DFT results

[transition-state theory on r2SCAN+rVV10 (no better than guessing on published processes)] bare Ru(0001) versus amorphous SiO2 with 4.1 OH per nm², initial uptake of (1-ethyl-1,4-cyclohexadiene)(ethylbenzene)ruthenium after the inhibitor 3-hexyne (100 Pa; a full layer wherever it stays), precursor at 10 Pa (remark: this method missed its lab check on sticking probabilities; first steps on ideal surfaces, not a film's selectivity; one patch of a glass that a learned potential made; the limits are for a further step that takes 1 s or no time; the reference surface relaxed to a lower form; the slab has a lower form; this approach missed its lab check on selectivity; uptake on Ru(0001) is rough; uptake on SiO2 is rough): lower bound on log10 of the ratio of uptake rates, Ru(0001) to SiO₂, at 150 °C = -90.1, lower bound on log10 of the ratio of uptake rates, Ru(0001) to SiO₂, at 250 °C = -73.5, lower bound on log10 of the ratio of uptake rates, Ru(0001) to SiO₂, at 350 °C = -61.6, upper bound for the uptake rate on Ru(0001) relative to that on SiO₂, as log10, at 150 °C = -85.8, upper bound for the uptake rate on Ru(0001) relative to that on SiO₂, as log10, at 250 °C = -66.3, upper bound for the uptake rate on Ru(0001) relative to that on SiO₂, as log10, at 350 °C = -54.0